Computed values

At the rev-vdW-DF2 level, the band of the bend of OH bonded to La (one mode per cell) at the reacting site before the step La-O-H* + Hf(NMe2)4 → La-O-Hf(NMe2)3* + HNMe2 (earlier: LaCp3 binds at O-H and loses Cp as CpH, then H2O replaces the grafted group's Cp with OH, releasing CpH (twice)) on α-cristobalite SiO₂(101) surface with 4.9 single silanol groups per nm² (1.6 nm² cell) (remark: such values missed their lab check in r2SCAN+rVV10; other bonds also changed, which the equation doesn't show; less sure, as it couples to atoms that were held) shows a wave number (harmonic) of 429 cm^-1.

According to r2SCAN on r2SCAN+rVV10 geometries, a C atom (bonded to 3 H and O) of intact adsorbed OCH3 on adsorbate-free Cu (111) facet (coverage 1.14 per nm²) has a Q_Bader of C (ground state) of 0.46 e, a Bader atomic charge q(C) in the core-hole final state, hole charge counted of -0.58 e and a gain in QTAIM electron population of the adsorbate due to the core hole (exaggerates the charge transfer) of 0.40.

According to r2SCAN on HSE06 geometries, the Ca-Ti pair (Ca_{Al}–Ti_{Al}) in wurtzite aluminum nitride (charge -1, spin 1/2, about Cs symmetry, nucleus: Ti with 4 N at 1.90 to 2.05 Å, part of the defect and with the most spin) (remark: transition-metal guests' couplings missed their lab check; the orbital term is left out, and may be large; in a test radical the isotropic part was over 25% off the all-electron value) has a ⁴⁷Ti anisotropic hyperfine coupling b (A∥ = a + 2b) of 14.3 MHz.

According to LDA on r2SCAN+rVV10 geometries, a free-standing (0001) film of 6 cation layers cut from wurtzite (P63mc) ZnO (2×2 cell, with 3 × (F⁻ added on the positive face and H⁺ added on the negative face) per 36 Å² cell) (remark: not checked against measurements; unsure, as the film's gap is nearly or fully closed in r2SCAN+rVV10; includes the effect of the field from its faces' net charge) has a surface excess energy per unit area relative to the parent crystal and gaseous HF at 0 K, averaged over both sides of 0.603 J m⁻² and an energy relative to bulk wurtzite (P63mc) and isolated HF at 0 K of 113.4 meV per cation.

At the HSE06 on r2SCAN geometries level, Mn_i in amorphous Al₂O₃ (charge +3, Fermi level at mid-gap, mean over cells' lowest sites) (remark: not checked against measurements; a learned potential made the glass; the glass settled further in some cells) shows a solution energy relative to a free manganese atom of -1.88 eV.

According to DFT (r2SCAN), an α-In₂Se₃-type In₂SeTe₂ monolayer ordered Te-In-Se-In-Te upward (in a form that is polar, but stacked as AbBaC, on the polar form's lattice) (remark: not checked against measurements) has an energy relative to the polar form of 12.78 meV per 5-atom cell.

According to DFT-LDA, ZrO₂ (orthorhombic, Pca21, polar) with 1.56% of the anions replaced by N and 1.56% by H (stress-free, Zr32O62NH cell) has an average low-frequency dielectric constant at constant strain of 24.5, a long-axis (a) static dielectric constant, strain-clamped of 21.4, a static dielectric tensor component ε22 at constant strain of 26.1 and a static relative permittivity εr along the polar c-axis at constant strain of 25.9.

At the rev-vdW-DF2 level, a 2-atom Mn cluster on Si(100)-(2×1), with one H on each dimer atom (lowest form found, including any reaction with the surface) (remark: the same calculation in r2SCAN+rVV10 missed its lab check; an atom lies within the surface; the lowest form lies wholly beneath the top layer; it reacts with the surface, and a lower structure may well be missing) shows an energy released per atom when isolated adatoms aggregate into the cluster (positive if exothermic) of 0.21 eV and an E_bind per atom, free-atom reference (positive = stable) of 2.25 eV.

At the hybrid DFT (HSE06) level, Ti on Hf's site next to Y on Hf's site in monoclinic HfO2 (P21/c) (charge 0, spin 1/2, about C1 symmetry, nucleus: O with 1 Ti at 1.87 Å, 1 Hf at 2.13 Å and 1 Y at 2.46 Å, 2.26 Å from the atom with the most spin) (remark: a lower, rearranged state exists) shows a l = 1 component of the spin population in the atom's PAW sphere of 0.240 electrons.

At the HSE06 (partly with r2SCAN force constants) + T-matrix level, a Zn interstitial defect (Znᵢ) in zincblende aluminium phosphide (charge +2) (remark: not checked against measurements; the defect's scattering is probably a little low; a charged defect's resonance can depend on the cell's size) shows a lowest phonon scattering resonance frequency (sharp or broad) from phase-shift analysis of 3.1 THz.

At the PBEsol ΔSCF on r2SCAN+rVV10 geometries level, a C atom (in C12H10Co2O6; bonded to 2 C and 2 Co) of reacted dicobalt hexacarbonyl tert-butylacetylene (rearranged) on bare Al(111) (coverage 0.91 per nm²) (remark: not checked against measurements; other products may be lower; a charge-transfer final state, so the main line may lie higher) shows a core-level C 1s binding-energy shift (relative to C bonded to 2 C and 2 Co in gaseous CCTBA, after adding the adsorbate-free surface's work function) of -2.15 eV.

According to hybrid DFT (HSE06), a Re dopant on a Mg site (Re_{Mg}) in periclase (magnesia) (net spin 3 μB at charge +2 and 2 μB at charge +1) (remark: such energies were too low in their lab check) has a vertical optical emission energy, conduction band to defect, charge +2 before capture of 1.70 eV, a vertical optical ionization energy, electron to the conduction band, initial charge state +1 of 4.13 eV, a vertical luminescence energy for valence-band hole capture, initial defect charge +1 of 2.41 eV and a vertical absorption energy for exciting a valence band electron to the defect at charge +2 of 4.84 eV.